Calculated properties

1. hexagonal Sn₂CrHf₆ (#189): r²SCAN E_f -0.2 eV per atom